DFT results

| crystal | symmetry | system | method | remark | cell spin magnetic moment [μB] |
|---|---|---|---|---|---|
| MgSe2 | Pnnm | neutral Mg vacancy, 24-atom cell | DSH | doubtful | 0.000 |